CuAu-I AlGaAs2, +2.4% (110) biaxial strain by PET-MAD-S 1.6 (machine-learned potential) => Tr(κ_L)/3 at 300 K 38.45 W/m-K, 300 K lattice thermal conductivity (LTC) transverse to the c axis 40.08 W/m-K, c-axis lattice thermal conductivity at 300 K 35.18 W/m-K, isotopically pure lattice thermal conductivity κ_pure at 300 K, averaged over x, y and z 39.21 W/m-K [experiment: unstrained Al0.5Ga0.5As (alloy, F-43m): thermal conductivity 11 W/(m K) (alloy)]
zincblende beryllium sulfide (space group F-43m), at 3 GPa by DFT (PBEsol) => Tr(κ_L)/3 at 300 K 226.6 W/m-K, isotopically pure lattice thermal conductivity κ_pure at 300 K, averaged over x, y and z 259.8 W/m-K
FeSeS (space group P21212), superlattice, 2/2 stacking by PET-OMat-S (machine-learned potential) => Tr(κ_L)/3 at 300 K 15.82 W/m-K, isotopically pure lattice thermal conductivity κ_pure at 300 K, averaged over x, y and z 16.91 W/m-K
zinc telluride by PET-OMat-S (machine-learned potential) => Tr(κ_L)/3 at 300 K 14.30 W/m-K, isotopically pure lattice thermal conductivity κ_pure at 300 K, averaged over x, y and z 14.73 W/m-K [experiment: thermal conductivity 0.18 W/(cm K) (cubic, 300 K)]
BeZn2S2Se (space group P3m1), +3% biaxial strain in the (0001) plane by DFT (PBEsol) (remark: doubtful) => Tr(κ_L)/3 at 300 K 6.298 W/m-K, 300 K lattice thermal conductivity (LTC) transverse to the c axis 6.562 W/m-K, c-axis lattice thermal conductivity at 300 K 5.771 W/m-K, isotopically pure lattice thermal conductivity κ_pure at 300 K, averaged over x, y and z 6.492 W/m-K
delafossite copper aluminum oxide (space group R-3m), at 8 GPa by PET-OMat-S+D3(BJ) (machine-learned potential) => Tr(κ_L)/3 at 300 K 65.34 W/m-K, 300 K lattice thermal conductivity (LTC) transverse to the c axis 63.55 W/m-K, c-axis lattice thermal conductivity at 300 K 68.94 W/m-K, isotopically pure lattice thermal conductivity κ_pure at 300 K, averaged over x, y and z 66.25 W/m-K [experiment: CuAlO2 (delafossite, R-3m) at ambient pressure: thermal conductivity 3.5 W/(m K) (298 K, bulk material)]
antifluorite beryllium carbide, +3% (001) biaxial strain by PET-OMat-S (machine-learned potential) => Tr(κ_L)/3 at 300 K 72.89 W/m-K, 300 K lattice thermal conductivity (LTC) transverse to the c axis 75.18 W/m-K, c-axis lattice thermal conductivity at 300 K 68.31 W/m-K, isotopically pure lattice thermal conductivity κ_pure at 300 K, averaged over x, y and z 73.54 W/m-K [experiment: unstrained Be2C (Fm-3m): thermal conductivity 20.9 W/(m K) (ceramic, 293 to 697 K, hot-pressed or sintered); unstrained Be2C (cubic, Fm-3m): thermal conductivity 21 W/(m K) (293 K)]
AlB3N4 (space group P-43m) by DFT (PBEsol) => Tr(κ_L)/3 at 300 K 138.9 W/m-K, isotopically pure lattice thermal conductivity κ_pure at 300 K, averaged over x, y and z 146.6 W/m-K